Computed values

At the r²SCAN, from the Fermi surface level, FeIr$_{3}$ (space group Pm-3m, No. 221) shows a mean plasma frequency of 5.08 eV.

At the r²SCAN, from the Fermi surface level, Er$_{2}$MnIr$_{3}$ (space group P6$_{3}$/mmc, No. 194) shows a mean plasma frequency of 1.71 eV.

According to r²SCAN, from the Fermi surface, B2 NiBe has a mean plasma frequency of 6.59 eV.

According to r²SCAN, from the Fermi surface, CaCu$_{4}$Al$_{6}$ (space group P-6m2, No. 187) has a mean plasma frequency of 4.72 eV.

At the r²SCAN, from the Fermi surface level, Ti$_{5}$Si$_{4}$ (space group Pnma, No. 62) shows a mean plasma frequency of 1.91 eV.

At the r²SCAN+rVV10, from the Fermi surface level, CrHfTe$_{4}$ (space group P2/m, No. 10) shows a mean plasma frequency of 3.13 eV.

According to r²SCAN, from the Fermi surface, Lu$_{2}$FeAl$_{3}$ (space group R-3m, No. 166) has a mean plasma frequency of 4.34 eV.

At the r²SCAN, from the Fermi surface level, LaPrAl (space group P6$_{3}$/mmc, No. 194) shows a mean plasma frequency of 3.32 eV.

According to r²SCAN, from the Fermi surface, TiIr2 (space group Cmmm) has a mean plasma frequency of 5.13 eV.

At the r²SCAN, from the Fermi surface level, ScNbC$_{2}$ (space group R-3m, No. 166) shows a mean plasma frequency of 3.48 eV.

At the r²SCAN, from the Fermi surface level, Lu$_{6}$Cu$_{23}$ (space group Fm-3m, No. 225) shows a mean plasma frequency of 3.93 eV.

At the r²SCAN, from the Fermi surface level, LuIr7 (space group Fm-3m) shows a mean plasma frequency of 7.31 eV.